compound	space group	case	functional	remark	substitution energy [eV]
ScLiS2	R-3m	P incorporated on the S sublattice, 1 in every 26 substituted	AM05	doubtful: it includes the strain energy of another functional's geometry	3.32
ordered Ni2Ge0.25Si0.75	Pm	Zn incorporated on the Ni sublattice (site 5 of 8), 1 in every 16 substituted	SevenNet-0 (machine-learned potential)	-	0.75
V5B2Si	Fmmm	O incorporated on the B sublattice, 1 in every 8 substituted	r2SCAN	-	-0.76
Ta3Nb	Fm-3m	Li substituting for Ta (next to 4 Nb and 4 Ta), 1 in 24	PET-OMat-S (machine-learned potential)	-	1.39
Ge3Si3N8	Pm	Ce substituting for Si (site 2 of 3), 1 in 6	PBEsol	-	2.53
Bi2FeAlO6	R3	Pb substituting for Bi (site 1 of 2), 1 in 8	PBEsol	-	0.79
cubic TiSrO3	Pm-3m	Ba incorporated on the Sr sublattice, 1 in every 8 substituted	PBEsol	doubtful: the cell's symmetry or starting geometry may have kept it from a lower structure	0.31
Tl3AsS3	R3m	Te incorporated on the As sublattice, 1 in every 4 substituted	PBEsol	doubtful	1.22
ordered Ge0.125Si0.875	P3m1	Sb incorporated on the Ge sublattice, 1 in every 4 substituted	r2SCAN	-	1.16
ordered Si0.5Ge0.5	R-3m	Ga incorporated on the Si sublattice, 1 in every 14 substituted	LDA	-	0.45
Sn2CuAuNi4	R-3m	Cd incorporated on the Sn sublattice, 1 in every 8 substituted	PET-OMAD-S (machine-learned potential)	-	0.67
2H ε-GaSe	-	Cd incorporated on the Ga sublattice (site 1 of 2), 1 in every 16 substituted	LDA	-	1.12
Ga4PbSi	R3m	Cd substituting for Pb, 1 in 4	PET-OMAD-S (machine-learned potential)	-	-0.11
B6P5As	Cm	C substituting for P (site 4 of 5), 1 in 15	PBEsol+D3(BJ)	doubtful: it includes the strain energy of another functional's geometry	2.25
SrSi2	P-3m1	Sb incorporated on the Si sublattice, 1 in every 18 substituted	PBE	doubtful: it includes the strain energy of another functional's geometry	0.50
Cu2Al5	P-1	Si substituting for Al (next to 8 Al and 4 Cu), 1 in 25	PET-OMat-S (machine-learned potential)	-	0.54